Simulation summary

[GGA-PBE] CoTi2 [P-3m1]: density of electronic states g(E) within roughly 0.2 eV on either side of the Fermi level = 1.202 states/eV per atom, Fermi velocity averaged over the Fermi surface = 2.620 10⁵ m/s
[SCAN] B1 HfC: density of electronic states g(E) within roughly 0.2 eV on either side of the Fermi level = 0.122 states/eV per atom